Compound, Space group, Case, Functional, Remark, Result
AgAl7Ca2, "P4mm, no. 99", -, DFT-r2SCAN, -, lattice constant a 4.212 Å; lattice constant c 11.61 Å; density 3.038 g/cm³; mean distance to the nearest neighbour 2.731 Å
CdZn7S5Se3, P3m1, -, sX-LDA, -, calculated band gap 2.1 eV
HfS4V, "P-6m2, no. 187", -, AM05+SOC, -, magnetic moment 0.1 μB per atom
CdF6KY, "P312, no. 149", -, DFT-HSE06, without LO-TO splitting, highest zone-center phonon 448 cm⁻¹
As2CsK2MgRb, "R3m, no. 160", -, TPSS, -, calculated band gap 0.6 eV
GaNi4Sc, "F-43m, no. 216", -, DFT-r2SCAN, -, formation energy -0.4 eV per atom
magnesium boron nitride, "P4/mmm, no. 123", ε_biax = +1.5% in the (001) plane, DFT-r2SCAN, -, "energy relative to the unstrained cell 4.130 meV/atom; mean in-plane stress, positive in tension 4.008 GPa"
L10 IrTa, -, "+1.5% strain along [100], no Poisson relaxation", DFT-HSE06, without LO-TO splitting, highest zone-center phonon 171 cm⁻¹
PtRuSc2, "P4/mmm, no. 123", ε_biax = +1% in the (100) plane, PET-OMAD-S (machine-learned potential), without LO-TO splitting, highest zone-center phonon 327 cm⁻¹
Pb4SSe2Te, R3m, "+3% biaxial strain in the (11-20) plane, other dimensions held", DFT-HSE06, -, lowest optical phonon at the zone centre (negative if imaginary) 30.15 cm⁻¹
BaCaS2, P63/mmc, -, r2SCAN+D3(BJ)-ATM, -, volume 27 Å³ per atom
AuCu2S4Si, "I-42m, no. 121", -, rev-vdW-DF2, doubtful: it includes the strain energy of another functional's geometry, formation energy -0.4 eV per atom
Cu2LuO4Sc, "P-3m1, no. 164", -, DFT-PBEsol, -, volume 13 Å³ per atom
H6Na2Pd, "Fm-3m, no. 225", +2% [001] uniaxial strain, DD-r2SCANH, -, calculated band gap 5.1 eV
MgCd3Te4, P3m1, -1% uniaxial strain along [1-100], MACE-MPA-0 (machine-learned potential), without LO-TO splitting, highest zone-center phonon 238 cm⁻¹
Cu3RuSc4, "Im-3m, no. 229", -, PET-OMAD-S (machine-learned potential), -, transverse speed of sound in a polycrystal 2.744 km/s; elastic Debye temperature 360.3 K
NPdTi2, "R-3m, no. 166", -, RPA@r2SCAN, -, formation energy -1.1 eV per atom
AgAl2LiSe3Te, "P1, no. 1", -, N12, doubtful: it includes the strain energy of another functional's geometry, formation energy -0.6 eV per atom
FeIrTiZn, "F-43m, no. 216", -, DFT-PBEsol, -, volume 13 Å³ per atom
Co2Ge2Y, "I4/mmm, no. 139", -, DFT-HSE06, -, volume 15 Å³ per atom
CsCuTe, "P6_3/mmc, no. 194", -, DFT-r2SCAN, -, lowest optical phonon at the zone centre (negative if imaginary) 44.33 cm⁻¹; mean lattice thermal conductivity at 300 K 2.019 W/(m K); lattice thermal conductivity across the c axis at 300 K 2.378 W/(m K); lattice thermal conductivity along the c axis at 300 K 1.301 W/(m K); mean lattice thermal conductivity at 300 K with a single isotope of each element 2.030 W/(m K)
LaCoNiAs2, I-4m2, -, DFT (LDA), -, density of states within about 0.2 eV of the Fermi level 0.953 states/eV per atom; spin polarisation near the Fermi level -30.50 %; largest spin moment on one atom 0.319 μB
KMg4SbBi2, P4/mmm, +2.4% uniaxial strain along [001], WC, without LO-TO splitting, highest zone-center phonon 261 cm⁻¹
diphosphorus triselenide, "P-3m1, no. 164", in the As2Se3 lattice, rev-vdW-DF2, -, density of states within about 0.2 eV of the Fermi level 0.114 states/eV per atom